tetragonal Cu2 S1 Se1 [P4/nmm, tetragonal] / r2SCAN / spectral width of the transparent region above the lowest plasmon frequency: 0.06 eV / width of the photon-energy interval showing hyperbolic behaviour: 0.00 eV / C*ab: 36 / L*: 48 / a* (redness/greenness): 34 / b*: -12
hexagonal Ge1 Li3 [P63/mcm, hexagonal] / r2SCAN / spectral width of the transparent region above the lowest plasmon frequency: 0.00 eV / width of the photon-energy interval showing hyperbolic behaviour: 0.15 eV / C*ab: 8 / L*: 87 / a* (redness/greenness): -1 / b*: 8
trigonal C6 F2 Rb3 [P-3m1, trigonal] / r2SCAN / spectral width of the transparent region above the lowest plasmon frequency: 1.23 eV / width of the photon-energy interval showing hyperbolic behaviour: 1.51 eV / C*ab: 75 / L*: 65 / a* (redness/greenness): 17 / b*: 73
Mg2PdCuSnSb [R3m] / r²SCAN+rVV10 / spectral width of the transparent region above the lowest plasmon frequency: 0.00 eV / width of the photon-energy interval showing hyperbolic behaviour: 0.00 eV / C*ab: 34 / L*: 55 / a* (redness/greenness): 32 / b*: -13
trigonal Bi2 Ga3 In2 O11 Sn1 [P3m1, trigonal] / r2SCAN / spectral width of the transparent region above the lowest plasmon frequency: 0.12 eV / width of the photon-energy interval showing hyperbolic behaviour: 0.33 eV / C*ab: 9 / L*: 47 / a* (redness/greenness): -8 / b*: 4
tetragonal Ba2 Nb2 O5 [P4/mmm, tetragonal] / r2SCAN / spectral width of the transparent region above the lowest plasmon frequency: 0.79 eV / width of the photon-energy interval showing hyperbolic behaviour: 0.00 eV / C*ab: 45 / L*: 74 / a* (redness/greenness): -1 / b*: 45
AgCuZnAlSe4 [I-4] / r²SCAN+rVV10 / spectral width of the transparent region above the lowest plasmon frequency: 0.00 eV / width of the photon-energy interval showing hyperbolic behaviour: 0.00 eV / C*ab: 11 / L*: 44 / a* (redness/greenness): -2 / b*: -11
Ca9Pd [P-3m1] / r2SCAN / spectral width of the transparent region above the lowest plasmon frequency: 0.00 eV / width of the photon-energy interval showing hyperbolic behaviour: 0.00 eV / C*ab: 10 / L*: 86 / a* (redness/greenness): -4 / b*: 9
Ag5Br2Cl4 [R-3m] / r2SCAN / spectral width of the transparent region above the lowest plasmon frequency: 2.74 eV / width of the photon-energy interval showing hyperbolic behaviour: 0.11 eV / C*ab: 6 / L*: 36 / a* (redness/greenness): -2 / b*: -5
tetragonal N5 Ta1 Y4 [I4/m, tetragonal] / r2SCAN / spectral width of the transparent region above the lowest plasmon frequency: 0.53 eV / width of the photon-energy interval showing hyperbolic behaviour: 0.00 eV / C*ab: 43 / L*: 41 / a* (redness/greenness): 42 / b*: -11
orthorhombic Ca1 Mg1 S8 Tm5 [Cmc21, orthorhombic] / r2SCAN / spectral width of the transparent region above the lowest plasmon frequency: 1.38 eV / width of the photon-energy interval showing hyperbolic behaviour: 1.04 eV / C*ab: 21 / L*: 48 / a* (redness/greenness): 17 / b*: 13
tetragonal Ca1 La1 Na6 Te2 [P4/nmm, tetragonal] / r2SCAN / spectral width of the transparent region above the lowest plasmon frequency: 0.44 eV / width of the photon-energy interval showing hyperbolic behaviour: 0.00 eV / C*ab: 41 / L*: 86 / a* (redness/greenness): -13 / b*: 39